DFT results

In3 Pu1 [#221]
functional: r2SCAN
atomic volume: 25.1 Å^3/atom

As4 Ga2 Sr3 [#15]
functional: r2SCAN
atomic volume: 27.1 Å^3/atom

Cu1 S3 Tl1 Zr1 [#63]
functional: r2SCAN
atomic volume: 21.7 Å^3/atom

Al1 Mg1 N1 O1 [#29]
functional: r2SCAN
atomic volume: 11.1 Å^3/atom

Mg1 O2 Zn1 [#33]
functional: r2SCAN
atomic volume: 11.8 Å^3/atom

ZrFe3Ge2 [P21/m]
functional: r2SCAN
atomic volume: 14.8 Å^3/atom

Na1 O3 Rb1 Ti1 [#15]
functional: HSE06
atomic volume: 15.0 Å^3/atom

Ga2Al4O9 [P-3c1]
functional: r²SCANh
atomic volume: 8.8 Å^3/atom

Bi3 Ca3 Pd2 [#63]
functional: r2SCAN
atomic volume: 26.4 Å^3/atom

O29 V12 [#12]
functional: r²SCAN+U
atomic volume: 12.2 Å^3/atom

Co1 Ru3 [#194]
functional: r2SCAN
atomic volume: 12.8 Å^3/atom

I1 In1 O6 Pb1 [#149]
functional: r2SCAN
atomic volume: 15.0 Å^3/atom